r2SCAN+rVV10 gives a phosphorus-on-oxygen substitution (P_O) (site 2 of 3) in sulphur trioxide (SO3) (P2_1/c, no. 14) (1 in every 24 substituted) (remark: doubtful: the cells may differ in a second way, such as a distortion that only some of them made, so their differences needn't come from the stated change) a ΔE_sub of 4.83 eV.
PET-OMAD-S+D3(BJ) (machine-learned potential) gives an indium-on-gallium substitution (In_Ga) (site 2 of 2) in ordered Sc0.625Ga0.375N (P2/m, no. 10) (1 in every 6 substituted) a ΔE_sub of 0.95 eV.
DFT (PBEsol) predicts that an iodine-on-tellurium substitution (I_Te) (site 3 of 3) in Au2GaTe3 (Cc, no. 9) (1 in every 18 substituted) has a ΔE_sub of -0.15 eV.
DFT (PBEsol) predicts that Mn substituting for Mg in MgLa5Sc2 (I4mm) (1 in 4) has a ΔE_sub of 1.30 eV.
r2SCAN meta-GGA predicts that Li substituting for Ga in Ca2GaAl2 (C2/m) (1 in 6) has a ΔE_sub of 1.32 eV.
optB88-vdW predicts that a germanium-on-arsenic substitution (Ge_As) in Ti4AuAsN2 (P-6m2, no. 187) (1 in every 4 substituted) (remark: doubtful: it includes the strain energy of another functional's geometry) has a ΔE_sub of 0.60 eV.
DFT (PBEsol) predicts that a sulfur-on-phosphorus substitution (S_P) (8-fold site) in Zr3Pd4P4 (Immm, no. 71) (1 in every 12 substituted) has a ΔE_sub of 0.16 eV.
r2SCAN+D3(BJ)-ATM predicts that a sulfur-on-tellurium substitution (S_Te) (next to 3 Na, 1 Sr and 2 Th) in Na2SrThTe4 (P2/m, no. 10) (1 in every 16 substituted) (remark: doubtful: it includes the strain energy of another functional's geometry) has a ΔE_sub of -0.99 eV.